## rock-salt InAs (Fm-3m), neutral In-on-As antisite, 32-atom cell, In-rich
MACE-MPA-0 (machine-learned potential) results
formation enthalpy: 0.2 eV

## ZrBr₂I₂ (P1̄, no. 2), neutral Zr vacancy (V(Zr)), 30-atom supercell, referenced to the pure elements
PET-OMat-S (machine-learned potential) results
remark: doubtful: it includes the strain energy of another functional's geometry
formation enthalpy: 6.9 eV